| compound | space group | method | result |
|---|---|---|---|
| cubic MgY6Se8 | No. 225 | r²SCAN+rVV10 | Y-site V_zz -0.60 ×10²¹ V/m²; asymmetry parameter η of the Y EFG tensor 0.37; Mg-site V_zz 0.00 ×10²¹ V/m² |
| tetragonal In4AgMg5 | No. 123 | r²SCAN | mean Bader charge on magnesium atoms 1.45 e; mean Bader charge on silver atoms -1.80 e; mean Bader charge on indium atoms -1.37 e |